Calculated properties

Calculations on a neutral Al vacancy in GaAlBN3 in Cc (36-atom cell) with DD-r2SCANH yield a calculated widest gap near the Fermi level of 2.515 eV, a net spin moment of the cell of 3 μB and a largest spin moment on one atom of 0.604 μB.
Calculations on NaCaCrH6 in F-43m with HSE06 hybrid DFT yield a calculated widest gap near the Fermi level of 4.132 eV, a calculated gap between filled and empty levels of 4.132 eV and a largest spin moment on one atom of 2.261 μB.
With HSE06 hybrid DFT, we obtain for FeB4O7 in Cmcm (remark: doubtful) a calculated widest gap near the Fermi level of 3.861 eV.
With HSE06 hybrid DFT, we obtain for a neutral arsenic self-interstitial in half-Heusler lithium zinc arsenide (48 atoms/cell) (remark: doubtful) a calculated widest gap near the Fermi level of 0.397 eV. In experiments on undoped LiZnAs (F-43m), the band gap is 1.51 eV.
Calculations on Mg2AgInS4 in I-42m with HSE06 hybrid DFT yield a calculated widest gap near the Fermi level of 2.863 eV and a calculated gap between filled and empty levels of 2.863 eV.
Calculations on germanium replacing aluminum in ScIn2AlN4 in R3m (sublattice concentration 1/4) with HSE06 hybrid DFT yield a calculated widest gap near the Fermi level of 1.346 eV and a calculated gap between filled and empty levels of 0.000 eV.
Calculations on a neutral potassium vacancy (site 1 of 2) in α-dipotassium tetrabromozincate (28 atoms/cell) with HSE06 hybrid DFT yield a calculated widest gap near the Fermi level of 5.000 eV and a calculated gap between filled and empty levels of 0.000 eV.
With r2SCAN meta-GGA, we obtain for chlorine replacing oxygen (site 1 of 3) in Ba2LaRuO6 in P-1 (sublattice concentration 1/24) (remark: not the ground state) a calculated widest gap near the Fermi level of 0.767 eV and a calculated gap between filled and empty levels of 0.000 eV.
With optPBE-vdW, we obtain for Cd substituting for Zn in Mg5ZnO6 in P4/mmm (1 in 4) a calculated widest gap near the Fermi level of 2.178 eV and a calculated gap between filled and empty levels of 2.178 eV.
With HSE06 hybrid DFT, we obtain for In substituting for Sn in BaAg2SnSe3Te in P1 (1 in 4) a calculated widest gap near the Fermi level of 0.831 eV and a calculated gap between filled and empty levels of 0.000 eV.
With r2SCAN+D3(BJ)-ATM, we obtain for boron replacing silicon (site 4 of 5) in Ti3Si5C8 in Pm (sublattice concentration 1/10) (remark: doubtful: the cell isn't fully relaxed) a calculated widest gap near the Fermi level of 0.649 eV and a calculated gap between filled and empty levels of 0.649 eV.
Calculations on a neutral O vacancy in SrGd2O4 in Fd-3m (28-atom cell) with HSE06 hybrid DFT yield a calculated widest gap near the Fermi level of 3.140 eV, a calculated gap between filled and empty levels of 1.321 eV, a net spin moment of the cell of 56 μB and a largest spin moment on one atom of 6.932 μB.
With HSE06 hybrid DFT, we obtain for palladium replacing tantalum in lanthanum orthotantalate (LaTaO4) in Cmc2_1 (25% Pd-doped) (remark: doubtful: the cells may be in different spin or electronic states, so their differences needn't come from the stated change) a calculated widest gap near the Fermi level of 2.094 eV, a calculated gap between filled and empty levels of 2.094 eV and a largest spin moment on one atom of 0.774 μB.
Calculations on ZrSn3S6Se2 in P3m1 with DD-RSH-CAM yield a calculated widest gap near the Fermi level of 1.510 eV and a calculated gap between filled and empty levels of 1.510 eV.
With HSE06 hybrid DFT, we obtain for yttrium replacing scandium (site 1 of 2) in Sc3InO6 in R-3 (sublattice concentration 1/12) a calculated widest gap near the Fermi level of 5.973 eV and a calculated gap between filled and empty levels of 5.973 eV.
With LDA (VWN), we obtain for zinc replacing indium in Sc2InN3 in Pmmm (sublattice concentration 1/4) a calculated widest gap near the Fermi level of 0.606 eV and a calculated gap between filled and empty levels of 0.000 eV.
Calculations on cadmium replacing zinc in B3 zinc monoxide (sublattice concentration 1/16) with HSE06 hybrid DFT yield a calculated widest gap near the Fermi level of 2.261 eV and a calculated gap between filled and empty levels of 2.261 eV. Measurements on undoped ZnO (zinc blende, F-43m) find a band gap of 3.27 eV.
Calculations on chalcopyrite copper indium disulfide in I-42d with HLE16 yield a calculated widest gap near the Fermi level of 1.249 eV and a calculated gap between filled and empty levels of 1.249 eV. Experiment gives it a band gap of 1.53 eV (chalcopyrite).
With HSE06 hybrid DFT, we obtain for iridium replacing platinum (6-fold site) in platinum triiodide (PtI3) in C2/c (sublattice concentration 1/8) a calculated widest gap near the Fermi level of 0.987 eV and a calculated gap between filled and empty levels of 0.000 eV.
With DFT-LDA, we obtain for Li2PdBr6 in P-31m a calculated widest gap near the Fermi level of 1.038 eV and a calculated gap between filled and empty levels of 1.038 eV.
With r2SCAN+SOC, we obtain for titanium replacing indium in In6GaN7 in R-3 (sublattice concentration 1/12) a calculated widest gap near the Fermi level of 0.771 eV and a calculated gap between filled and empty levels of 0.000 eV.
With HSE06 hybrid DFT, we obtain for iodine replacing chlorine in Ba3In2O5Cl2 in I4/mmm (sublattice concentration 1/4) a calculated widest gap near the Fermi level of 2.821 eV and a calculated gap between filled and empty levels of 2.821 eV.
Calculations on neutral hydrogen at an interstitial site in divanadium pentoxide (V2O5) in Fdd2 (28 atoms/cell) with SCAN+rVV10 yield a calculated widest gap near the Fermi level of 2.544 eV and a calculated gap between filled and empty levels of 0.521 eV. As measured, undoped V2O5 (Pmmn) has a band gap of 2.34 eV.
Calculations on a neutral Te vacancy (next to 3 Mo) in WMo3S2Te6 in Imm2 (24-atom cell) with HSE06 hybrid DFT yield a calculated widest gap near the Fermi level of 0.497 eV, a calculated gap between filled and empty levels of 0.497 eV, a net spin moment of the cell of 2 μB and a largest spin moment on one atom of 0.925 μB.